Simulation summary

NbCrC (space group P3m1)
functional: SevenNet-l3i5 (machine-learned potential)
formation energy from the elements: -0.15 eV/atom